DFT results

Crystal & Space group & Theory & Result \\
\hline
YbCmTe3 & Cmcm & r2SCAN+rVV10 & plasma frequency 1.50 eV; rms band velocity at the Fermi level 1.62 ×10⁵ m/s; resistivity–mean free path product (ρλ) 54.0 ×10⁻¹⁶ Ω m²; ħω_p,min 1.40 eV; maximum plasma frequency 1.64 eV; ρλ product along the best axis 40.0 ×10⁻¹⁶ Ω m² \\
Y4SbTeSe2 & P2/m & r2SCAN+rVV10 & plasma frequency 3.69 eV; rms band velocity at the Fermi level 5.95 ×10⁵ m/s; resistivity–mean free path product (ρλ) 22.8 ×10⁻¹⁶ Ω m²; ħω_p,min 3.29 eV; maximum plasma frequency 3.89 eV; ρλ product along the best axis 20.7 ×10⁻¹⁶ Ω m² \\
YZrTe3 & C2/m & r2SCAN+rVV10 & plasma frequency 2.82 eV; rms band velocity at the Fermi level 4.36 ×10⁵ m/s; resistivity–mean free path product (ρλ) 27.9 ×10⁻¹⁶ Ω m²; ħω_p,min 2.11 eV; maximum plasma frequency 3.19 eV; ρλ product along the best axis 21.3 ×10⁻¹⁶ Ω m² \\
MgGa & Pmma & r2SCAN & plasma frequency 9.02 eV; rms band velocity at the Fermi level 13.6 ×10⁵ m/s; resistivity–mean free path product (ρλ) 8.67 ×10⁻¹⁶ Ω m²; ħω_p,min 8.57 eV; maximum plasma frequency 9.31 eV; ρλ product along the best axis 8.15 ×10⁻¹⁶ Ω m² \\
Mg4Pt2InAl & P-6m2 & r2SCAN & plasma frequency 5.38 eV; rms band velocity at the Fermi level 8.37 ×10⁵ m/s; resistivity–mean free path product (ρλ) 15.1 ×10⁻¹⁶ Ω m²; ħω_p,min 3.54 eV; maximum plasma frequency 6.09 eV; ρλ product along the best axis 12.6 ×10⁻¹⁶ Ω m² \\
Pd2CuAg & P4/mmm & r2SCAN & plasma frequency 6.50 eV; rms band velocity at the Fermi level 7.34 ×10⁵ m/s; resistivity–mean free path product (ρλ) 9.45 ×10⁻¹⁶ Ω m²; ħω_p,min 5.98 eV; maximum plasma frequency 6.74 eV; ρλ product along the best axis 8.27 ×10⁻¹⁶ Ω m² \\
MgCu2 & Fd-3m & r2SCAN & plasma frequency 7.85 eV; rms band velocity at the Fermi level 9.40 ×10⁵ m/s; resistivity–mean free path product (ρλ) 7.96 ×10⁻¹⁶ Ω m² \\
Zr3As & P42/n & r2SCAN & plasma frequency 1.56 eV; rms band velocity at the Fermi level 1.69 ×10⁵ m/s; resistivity–mean free path product (ρλ) 37.6 ×10⁻¹⁶ Ω m²; ħω_p,min 1.37 eV; maximum plasma frequency 1.89 eV; ρλ product along the best axis 28.4 ×10⁻¹⁶ Ω m² \\
Sr4InS5 & I4 & r2SCAN+rVV10 & plasma frequency 1.53 eV; rms band velocity at the Fermi level 4.04 ×10⁵ m/s; resistivity–mean free path product (ρλ) 85.8 ×10⁻¹⁶ Ω m²; ħω_p,min 0.23 eV; maximum plasma frequency 2.62 eV; ρλ product along the best axis 29.0 ×10⁻¹⁶ Ω m² \\
Ti3Zn4Al2 & C2/m & r2SCAN & plasma frequency 3.25 eV; rms band velocity at the Fermi level 3.35 ×10⁵ m/s; resistivity–mean free path product (ρλ) 17.3 ×10⁻¹⁶ Ω m²; ħω_p,min 2.26 eV; maximum plasma frequency 4.55 eV; ρλ product along the best axis 10.1 ×10⁻¹⁶ Ω m² \\
La5Ru2Pt & I4/mcm & r2SCAN & plasma frequency 2.50 eV; rms band velocity at the Fermi level 3.05 ×10⁵ m/s; resistivity–mean free path product (ρλ) 26.2 ×10⁻¹⁶ Ω m²; ħω_p,min 2.31 eV; maximum plasma frequency 2.84 eV; ρλ product along the best axis 21.2 ×10⁻¹⁶ Ω m² \\
CoPd8 & I4/mmm & r2SCAN & plasma frequency 5.66 eV; rms band velocity at the Fermi level 4.26 ×10⁵ m/s; resistivity–mean free path product (ρλ) 8.51 ×10⁻¹⁶ Ω m²; ħω_p,min 5.65 eV; maximum plasma frequency 5.68 eV; ρλ product along the best axis 8.32 ×10⁻¹⁶ Ω m² \\
Y6PtAs2S3 & C2/m & r2SCAN & plasma frequency 2.61 eV; rms band velocity at the Fermi level 3.48 ×10⁵ m/s; resistivity–mean free path product (ρλ) 27.7 ×10⁻¹⁶ Ω m²; ħω_p,min 1.89 eV; maximum plasma frequency 3.19 eV; ρλ product along the best axis 20.6 ×10⁻¹⁶ Ω m² \\
NiRhIr2 & I-4m2 & r2SCAN & plasma frequency 6.10 eV; rms band velocity at the Fermi level 4.14 ×10⁵ m/s; resistivity–mean free path product (ρλ) 6.15 ×10⁻¹⁶ Ω m²; ħω_p,min 4.33 eV; maximum plasma frequency 6.81 eV; ρλ product along the best axis 5.18 ×10⁻¹⁶ Ω m² \\
ScTiRh & P4/nmm & r2SCAN & plasma frequency 3.03 eV; rms band velocity at the Fermi level 3.35 ×10⁵ m/s; resistivity–mean free path product (ρλ) 18.9 ×10⁻¹⁶ Ω m²; ħω_p,min 2.26 eV; maximum plasma frequency 3.35 eV; ρλ product along the best axis 15.6 ×10⁻¹⁶ Ω m² \\
La2Ni3PdP4 & P-4m2 & r2SCAN & plasma frequency 3.51 eV; rms band velocity at the Fermi level 4.57 ×10⁵ m/s; resistivity–mean free path product (ρλ) 19.4 ×10⁻¹⁶ Ω m²; ħω_p,min 2.55 eV; maximum plasma frequency 3.90 eV; ρλ product along the best axis 15.2 ×10⁻¹⁶ Ω m² \\